Calculations on a Zn atom (bonded to 4 O; 3.62 Å from the defect) at an O vacancy (charge 0; the missing O was bonded to 2 Ga and 1 Zn; nearest metals Zn at 1.4 Å, Ga at 1.6 Å, Ga at 2.6 Å, Ga at 3.2 Å and Zn at 3.5 Å) in amorphous InGaZnO4 (cooled at 3 K/ps) with LAK on r2SCAN geometries (remark: such values missed their lab check; a learned potential made the glass) yield a ⁶⁷Zn NMR quadrupolar coupling parameter C_Q of 9.8 MHz.